Computed values

Formula & System & Theory & Remark & Stable charge across the gap of orthorhombic Hf0.5Zr0.5O2 [e] \\
\hline
O vacancy with 2 La in place of Zr and Hf beside it near the interface of orthorhombic Hf0.5Zr0.5O2(100) on amorphous SiO2 & within orthorhombic-phase Hf$_{0.5}$Zr$_{0.5}$O$_{2}$ at a distance of 0.7 Å from interface 1 & HISS & one site in one model; shallow levels aren't counted & 0.00 \\